Q: What does r2SCAN+rVV10 give for a neutral C atom on Si's site in Cl-covered Si(001)-2×1 (2.36 nm² slab cell) (remark: this method missed its lab check)?
A: The layer-9-to-top-layer segregation energy, negative values favour segregation is 0.81 eV, the ΔE_seg (L9 → L2), <0 favourable is -0.52 eV, the segregation energy from layer 9 to layer 3 (between dimer rows), negative if favorable is 0.39 eV, the segregation energy from the ninth to the third atomic layer (under a dimer row), negative if favourable is -0.46 eV, the segregation energy from layer 9 to layer 4 (between dimer rows), negative if favorable is 0.26 eV and the energy change on moving the atom from the ninth to the fourth layer, beneath a dimer row is -0.42 eV.

Q: What does DFT-r2SCAN give for the Ge_Al–C_O complex in sapphire (Al₂O₃) (charge -1, C1 symmetry, local vibrational mode: the highest of 2)?
A: The KE(defect C)/KE(mode) is 0.87, the fraction of the mode's kinetic energy on one Al atom 1.86 Å from the defect C atom is 0.04, the mode KE fraction on one Ge (1.77 Å from defect C) is 0.03 and the polar angle θ of the displacement relative to c (defect C) is 51 deg.

Task: estimate the DFT-r2SCAN result for an In atom (neighbours O at 2.11, 2.14, 2.16, 2.23, 2.24 and 2.42 Å; nearest metal In at 3.13 Å; 4.88 Å from the defect) at an O vacancy (charge +1; the missing O was bonded to 2 In and 1 Ga; nearest metals In at 2.0 Å, Ga at 2.0 Å, In at 2.1 Å, Ga at 3.3 Å and Zn at 3.5 Å) in amorphous InGaZnO4 (cooled at 3 K/ps) (remark: not checked against measurements; a learned potential made the glass; it may ionize in a larger cell; this method's Ga and In couplings were 30 to 70% too small in two measured radicals; the isotropic part lacks core polarization; this form is never the stable one in HSE06).
Answer: ¹¹⁵In isotropic hyperfine coupling constant 74.0 MHz, ¹¹⁵In HFCC (smallest-magnitude principal component) 73.6 MHz, principal hyperfine parameter Aii of ¹¹⁵In (second largest in magnitude) 73.7 MHz and principal hyperfine parameter Aii of ¹¹⁵In (largest in magnitude) 74.8 MHz

Task: estimate the ωB97M-V/SMD//B3LYP-D4 with 12 explicit outer waters result for aqueous [Ba(C2H6O7P2)(H2O)6] (capped square antiprismatic, singlet, ligand bound by 1 alcohol OH and 2 phosphoryl O, protonated at coordinated alcohol O and phosphoryl O ×2; ligand, in any protonation state: 1-hydroxyethane-1,1-diphosphonate).
Answer: net IAO charge on the outer-sphere waters 0.05 e

Task: estimate the CCSD(T)//PBE0-D3(BJ) result for the gas-phase reaction Si(nPr)4 → SiH(nPr)3 + propene (remark: not checked against measurements).
Answer: reaction enthalpy at 298 K 115.7 kJ mol⁻¹

Task: estimate the r2SCAN on r2SCAN+rVV10 geometries result for a C atom (in C2H5O; bonded to 2 H, O and C) of reacted Si(OEt)4 (split into C6H15O3Si (on Mo and O) and C2H5O (on Mo)) on O-covered Mo(110) (0.50 ML, threefold sites, 2×1) (areal coverage of 0.89 per square nanometer) (remark: other products may be lower).
Answer: Bader charge on C in the ground state 0.41 e, Bader charge on C in the core-hole state, including the charge of the hole -0.65 e and core-hole-induced increase in the adsorbate's Bader electron count (overestimates CT) 0.45

Task: estimate the detailed balance with unit sticking on rev-vdW-DF2 result for WCl₆ adspecies on the Si termination of tetragonal WSi₂(112) (remark: this method missed its lab check on binding energies; some starts fell apart, so it may be short-lived).
Answer: log10 of the thermal desorption rate constant k_des in s⁻¹ at 200 °C -7.6, log10 of the thermal desorption rate constant k_des in s⁻¹ at 300 °C -3.6 and log10 of the thermal desorption rate constant k_des in s⁻¹ at 400 °C -0.8

Task: estimate the HSE06 on r2SCAN geometries result for an extra Al atom in amorphous SiOCN with 11% H (charge +3, Fermi level at mid-gap, mean over cells' lowest sites) (remark: not checked against measurements; the glass is a bond-switching model; the glass settled further in some cells).
Answer: solution energy relative to an isolated Al atom 0.47 eV

Q: What does r2SCAN+rVV10 give for perovskite SrTiO3 with 1 In for Ti and 1 Ta for Ti in 4 formula units (lowest arrangement found, stress-free, space group P1) (remark: not checked against measurements)?
A: The average distance from Ta to its bonded neighbors is 1.976 angstrom, the shortest bond distance involving tantalum is 1.952 angstrom, the effective coordination number of Ta is 6, the largest tantalum shift from the ideal position is 0.03 angstrom and the largest oxygen shift from the ideal position is 0.50 angstrom.

Q: What does r2SCAN ΔSCF give for the Oᵢ–Mg_Si complex in beta-Si₃N₄ (charge -2, atom: O with 1 N at 1.51 Å and 1 Mg at 2.04 Å, part of the defect) (remark: such values missed their lab check)?
A: The ΔEB(O 1s) relative to O_N (q = +1) is -4.82 eV, the initial-state O 1s binding-energy shift with respect to the O_N defect with charge +1 is -4.58 eV and the O 1s XPS shift due to final-state effects (referenced to oxygen substituting for nitrogen in the +1 charge state) is -0.24 eV.

Q: What does r2SCAN+rVV10//rev-vdW-DF2 give for the reaction CH3C(O)2CHC(CH3)O* → acac* + O* on Ir(211) (acac: acetylacetonate) (remark: the same calculation in rev-vdW-DF2 missed its lab check)?
A: The barrier height from the adsorbed reactant to the transition state is 0.26 eV.

Q: What does B2GP-PLYP-D3(BJ)//ωB97X-D3(BJ) give for the gas-phase dissociative ionization e⁻ + BMeBr2 → BBr2 + CH3⁺ + 2 e⁻ (remark: not checked against measurements)?
A: The 0 K thermochemical threshold energy is 14.16 eV.

Q: What does r2SCAN+rVV10 give for WF6 adsorbed on Ru(0001), with a quarter layer of O in hcp hollows (2×2) (coverage 0.99 per nm², intact) (remark: partly dissociated, with a bond stretched by over 18%; a bond of the surface opens)?
A: The slab deformation energy is 2.54 eV, the E_def(adsorbate) is 5.11 eV, the adsorbate-surface interaction energy E_int at the adsorbed geometry is -8.58 eV and the non-local dispersion part of the adsorption energy is -0.44 eV.

Task: estimate the HSE06 (partly with r2SCAN force constants) + T-matrix and Boltzmann transport result for a Nb_Mg center in MgO (Fm3̄m) (charge q = 0, 2S = 3) (remark: the same calculation in r2SCAN missed its lab check; leaves out scattering by the defect's spin or reorientation).
Answer: concentration of defects at which the phonon thermal conductivity at 300 K falls by 10% 2.6e+19 cm⁻³ and concentration of defects at which the phonon thermal conductivity at 300 K falls by 50% 4.5e+20 cm⁻³

Task: estimate the HISS result for a V_Hf center in HfO₂ (Pca2₁) (total magnetic moment 0 μB for q = -2 and 1 μB for q = -3, metastable configuration at q = -2) (remark: a lower electronic state was found; one charge is never the lowest (negative U); one vibration describes it poorly; such values missed their lab check).
Answer: Huang–Rhys factor S for relaxation in charge state -2 from the geometry of charge state -3 78, effective phonon energy at charge -2, -2/-3 configuration coordinate 37 meV, Huang–Rhys factor S for relaxation in charge state -3 from the geometry of charge state -2 200 and effective phonon energy at charge -3, -2/-3 configuration coordinate 25 meV

Task: estimate the DFT-r2SCAN result for an O atom (bonded to 4 In; 3.28 Å from the defect) at an O vacancy (charge 0; the missing O was bonded to 2 In and 1 Ga; nearest metals Ga at 1.6 Å, In at 2.0 Å, In at 2.2 Å, Ga at 3.0 Å and In at 3.5 Å) in amorphous indium-gallium oxide (3:1 In:Ga) (remark: not checked against measurements; a learned potential made the glass; with the core hole its sign may differ).
Answer: initial-state O 1s binding energy relative to the average for oxygen in the defect-free film 0.22 eV and initial-state contribution to the O 1s binding energy shift, referenced to the same atom with no defect present 0.12 eV

Task: estimate the DFT-r2SCAN result for an In atom (bonded to 5 O; 2.87 Å from the defect) at an O vacancy (charge +2; the missing O was bonded to 3 In and 1 Zn; nearest metals Zn at 2.1 Å, In at 2.5 Å, In at 2.8 Å, In at 2.9 Å and Zn at 3.2 Å) in amorphous multicomponent oxide with In, Ga and Zn cations in a mole ratio of 5:1:3 (remark: such values missed their lab check, which had only other elements; a learned potential made the glass; includes a lasting rearrangement of the glass).
Answer: indium-115 quadrupolar coupling C_Q -113 MHz and quadrupolar asymmetry 0.42

Q: What does PBEsol on r2SCAN+rVV10 geometries give for SrTiO₃ (perovskite, 4 f.u. cell, 1 Zr in place of Ti) (P1 phase, (111) thin film with +2% in-plane biaxial strain, axes apc ≤ bpc ≤ cpc) (remark: not checked against measurements; for one orientation of the dopants)?
A: The mean Born dynamical charge of titanium in the a direction is 6.27 e, the mean Born charge of titanium in the b direction is 6.35 e, the mean Ti Born charge Z* parallel to the c axis is 6.00 e, the mean Born dynamical charge of oxygen in the a direction is -2.95 e, the mean Born charge of oxygen in the b direction is -2.97 e and the mean O Born charge Z* parallel to the c axis is -2.90 e.

Task: estimate the HSE06 (relaxed in HSE06) result for one N atom replacing one O atom in amorphous In-Ga-Zn oxide (In:Ga:Zn atomic ratio 1:2:1) (remark: a learned potential made the glass; not checked against measurements, and a related check on crystals missed).
Answer: standard deviation of the (+1/-1) charge transition level over sites 0.23 eV, standard deviation of the (+1/0) charge transition level over sites 0.55 eV, standard deviation of the (0/-1) charge transition level over sites 0.38 eV, standard deviation across defect sites of the +1/-1 thermodynamic transition level measured from the valence band edge 0.24 eV, standard deviation across defect sites of the +1/0 thermodynamic transition level measured from the valence band edge 0.54 eV and standard deviation across defect sites of the 0/-1 thermodynamic transition level measured from the valence band edge 0.39 eV

Task: estimate the ωB97M-V/C-PCM//B3LYP-D4 result for the wet-etch step in which HF in water breaks the Si-C bond of the SiC or SiCO model cluster Si(OH)₃-CH₂SiH₃ (1 further explicit water, etchant at 1 mol/L, dissociative path) (remark: this method missed its lab check).
Answer: G_rel of the reactant complex (RC) at 25 °C, with the infinitely separated reactants set to zero 21.8 kJ mol⁻¹, Gibbs energy of the first transition state relative to the separated reactants (Si-C breaks and 2 H transfers, 25 °C) 167.0 kJ/mol, Gibbs free energy of the intermediate (bond cleaved, nothing in its place) relative to the separated reactants at 25 °C 127.1 kJ mol⁻¹, Gibbs free energy change from the free reactants to the second transition state (formation of the Si–F bond and 2 hydrogen transfers) at 25 °C 153.5 kJ mol⁻¹ and Gibbs energy ΔG of the post-reactive complex relative to the reactants at infinite separation (25 °C) -80.4 kJ mol⁻¹

Task: estimate the scalar-relativistic CCSD(T) result for a pair of neutral Ag and Tl atoms in vacuum (lowest-energy state found, zero impact parameter, as a function of c.m. collision energy) (remark: not checked against measurements; lacks spin-orbit coupling, which matters here).
Answer: turning-point distance for a collision energy of 1 eV 2.087 angstrom, turning-point distance for a collision energy of 3 eV 1.978 angstrom, turning-point distance for a collision energy of 10 eV 1.782 angstrom, turning-point distance for a collision energy of 30 eV 1.555 angstrom and turning-point distance for a collision energy of 100 eV 1.277 angstrom

Q: What does rev-vdW-DF2 give for the dissociation of adsorbed Al(CH₃CH(CH₂)CH₃)2 into adsorbed Al(CH₃CH(CH₂)CH₃) and CH₃CH(CH₂)CH₃ on Al/Co-terminated CoAl(110) (remark: this method puts whole depositions too far uphill)?
A: The surface reaction energy ΔE, each adsorbate in its own cell is -0.32 eV.

Task: estimate the HSE06 (relaxed in HSE06) result for a V_O filled by two H in amorphous In-Zn-O, In:Zn = 1:2 (site-averaged) (remark: a learned potential made the glass; not checked against measurements; the RPA puts such levels lower in energy).
Answer: Ec − ε(+2/0) -0.73 eV and E_CBM − ε(+2/0), with any energy-lowering hop made in each charge state -0.71 eV

Task: estimate the RPBE//r2SCAN+rVV10 result for the reaction Zr(OCH3)2* + F* + CH3OH(g) → Zr(OCH3)3* + HF(g) at a top Zr atom (originally bonded to already come out onto the surface, 6.4 Å from its site, and has 6 F) on fluorinated monoclinic ZrO2(-111), with 18.0 F per nm² (in a rebuilt form of the surface, 1.33 nm² cell) (remark: not checked against measurements; includes a rearrangement of the surface; the surface has many rebuilt forms, and lower ones may exist; the surface is metastable, as it has a lower form).
Answer: ΔE_uptake of the ligand 0.50 eV

Task: estimate the r2SCAN + dilute-defect thermodynamics result for an Al_Zr center in Al₃Zr (I4/mmm) (D0₂₃ structure) (remark: not checked against measurements).
Answer: effective formation energy at 300 °C in the stoichiometric crystal 2.09 eV, effective defect formation energy E_f,eff from the local Arrhenius slope of concentration at 300 °C, off-stoichiometric with 0.2 at.% excess Al -0.01 eV and effective defect formation energy E_f,eff from the local Arrhenius slope of concentration at 300 °C, off-stoichiometric with 0.2 at.% excess Zr 3.74 eV

Q: What does r2SCAN+rVV10 give for single Au atom on freestanding 1T-PtSe₂ monolayer with one Se vacancy in the top Se layer (adsorption from the upper side, relaxed)?
A: The QTAIM charge of Au is 0.02 e, the Hirshfeld magnetic moment of Au is 0.11 μ_B, the total spin moment of the cell is 1 μ_B and the minimum Au–Pt separation is 2.61 angstrom.

Task: estimate the ωB97M-V//PBE0-D3(BJ) result for the gas-phase reaction Mo(NMe2)6 + NH3 → Mo(NH2)(NMe2)5 + HNMe2 (remark: not checked against measurements; the barrier from the reactants' complex may be much higher).
Answer: one-step enthalpic barrier at 298 K, measured from the isolated reactants 253.5 kJ mol⁻¹, ΔG^‡ at 298 K, 1 bar for one step, referenced to isolated reactants 305 kJ mol⁻¹, ΔG^‡ at 500 K, 1 bar for one step, referenced to isolated reactants 338 kJ mol⁻¹ and ΔG^‡ at 700 K, 1 bar for one step, referenced to isolated reactants 371 kJ mol⁻¹

Task: estimate the r2SCAN+rVV10 result for the Ni(110) surface carrying 2.9 adsorbed hydrogen atoms per nm², with no termination before adsorption (lateral cell area of 0.68 nm²) (remark: from a provisional projection; its electronic state is in doubt).
Answer: mean ICOHP per H–Ni bond, added H with 3 Ni neighbours -1.51 eV and average H–Ni ICOBI of added H atoms coordinated to 3 Ni 0.21

Task: estimate the ωB97M-V/SMD//B3LYP-D4 result for the transition state in the aqueous cleavage of the Ge-H bond of GeH(GeH3)2-H (a cluster model of germanium) by HF (6 further explicit waters, etchant at 1 mol/L, direct path with no adduct; at this point: Ge-F forms, Ge-H breaks and H transfer).
Answer: Ge(central)–H(leaving) Wiberg index 0.41, IAO partial charge of the central Ge 0.42 e, leaving-hydrogen IAO charge -0.24 e and forming-bond Ge–F Wiberg index 0.31

Q: What does a collision-limit estimate on PBE0-D3(BJ) give for the gas-phase reaction AlMeCl2(SMe2) → AlMeCl2 + Me2S (remark: not checked against measurements)?
A: The log10 of the upper limit to the high-pressure-limit rate constant (s⁻¹) at 200 °C is 6.1, the log10 of the upper limit to the high-pressure-limit rate constant (s⁻¹) at 300 °C is 8.1 and the log10 of the upper limit to the high-pressure-limit rate constant (s⁻¹) at 400 °C is 9.6.

Task: estimate the rev-vdW-DF2 on r2SCAN+rVV10 geometries result for one Y atom on free-standing monolayer h-BN with a 21.8° tilt boundary of pentagons and heptagons, with B-B bonds (remark: not checked against measurements).
Answer: Eb(top→bottom) through the sheet, referenced to the landing site 4.47 eV and activation energy for passing through the sheet from below, starting from the landing site 4.47 eV

Q: What does r2SCAN-D4//ωB97X-D3(BJ) give for the gas-phase dissociative electron attachment e⁻ + SiCpH2 → SiCpH⁻ (rearranged) + H (remark: not checked against measurements)?
A: The 0 K thermochemical threshold energy is 1.64 eV.